We ran r2SCAN+rVV10 on CsRb<sub>2</sub>HTe (space group P4/mmm) and found that its 5p orbital population per Cs atom (occupied states) is 6.0, its barycentre of the filled part of the Cs 5p band referenced to the valence band edge E<sub>v</sub> is -8.45 eV, its 4p orbital population per Rb atom (occupied states) is 6.0, its barycentre of the filled part of the Rb 4p band referenced to the valence band edge E<sub>v</sub> is -11.40 eV, its 1s orbital population per H atom (occupied states) is 1.7 and its barycentre of the filled part of the H 1s band referenced to the valence band edge E<sub>v</sub> is -1.18 eV.
We ran r2SCAN meta-GGA on V3MoS6 (space group P6322) and found that its abs(C<sub>Q</sub>) for S is 3.18 MHz and its highest nuclear quadrupole resonance frequency of sulfur is 1.62 MHz.
When Y<sub>2</sub>Mg<sub>2</sub>Cu<sub>15</sub> (space group R-3m) is calculated with r2SCAN meta-GGA, the main component V<sub>zz</sub> of the EFG tensor at Y is 1.63 ×10²¹ V/m², the asymmetry parameter of the electric field gradient at Y is 0.00, the main component V<sub>zz</sub> of the EFG tensor at Mg is 1.30 ×10²¹ V/m², the asymmetry parameter of the electric field gradient at Mg is 0.00, the abs(C<sub>Q</sub>) for Mg is 6.25 MHz and the highest nuclear quadrupole resonance frequency of magnesium is 1.88 MHz.
When Pd<sub>3</sub>Cu<sub>2</sub>Si (space group Cmmm) is calculated with r2SCAN meta-GGA, the density of states at the Fermi energy is 0.31 per eV per atom.
When CsNaSeF₆ (space group #149) is calculated with r2SCAN meta-GGA, the average volume per atom is 20.2 Å^3/atom.
When CsIOF<sub>4</sub> (space group Pnma) is calculated with HSE06 hybrid DFT, the calculated bandgap is 6.64 eV.
We ran r2SCAN meta-GGA on Ba<sub>3</sub>Ga<sub>2</sub>N<sub>4</sub> (space group C2/c) and found that its conduction-band effective mass 5° off the bc-plane normal is 0.69 m_e, its m<sub>e</sub>* at 5° from c is 1.1 m_e and its m<sub>e</sub>*[010] is 1.8 m_e.
When FeSe<sub>2</sub>O<sub>5</sub> (space group C2/c) is calculated with r2SCAN+U, the calculated bandgap is 2.18 eV.